A neutral antimony monovacancy (site 3 of 3) in SnPt2Sb3 (space group Pm) (24-site supercell) was studied in r²SCAN, where its average outward relaxation of the first-neighbor shell around the defect equals 0.092 Å and its maximum atomic displacement in the host lattice equals 0.164 Å.
Within r²SCAN, a neutral nickel antisite on the yttrium site in ZnCuNiY (space group R3m) (32-site supercell) is found to have an average outward relaxation of the first-neighbor shell around the defect of -0.069 Å and a maximum atomic displacement in the host lattice of 0.466 Å.
A neutral tellurium monovacancy in IrZr6Te2 (space group P31m) (27-site supercell) was studied in r²SCAN, where its average outward relaxation of the first-neighbor shell around the defect equals -0.001 Å and its maximum atomic displacement in the host lattice equals 0.113 Å.
A neutral iron monovacancy (site 3 of 4) in Fe8Sc3Mg (space group R3m) (36-site supercell) was studied in GGA-PBEsol, where its average outward relaxation of the first-neighbor shell around the defect equals 0.011 Å and its maximum atomic displacement in the host lattice equals 0.067 Å.